First-principles data

Mg_5 supported on CH3-passivated Si(111), every top-layer Si atom capped by a single CH3, lowest form found, unreacted with the surface; r2SCAN+rVV10 (remark: this method missed its lab check; a larger cell may hold a lower, longer shape); binding energy per atom relative to isolated adatoms (positive = bound) 0.42 eV; energy cost of splitting off one atom as an isolated adatom 0.46 eV; excess energy per atom relative to the bulk metal 1.29 eV; per-atom atomization energy of the supported cluster, to free atoms and the bare surface 0.53 eV; fragmentation energy into adsorbed clusters of 3 and 2 atoms 1.27 eV